Calculated properties

monoclinic Ni4B3 in C2/c, #15, (11-1) surface; r²SCAN; adsorption energy of whole CH4 in r2SCAN: -0.19 eV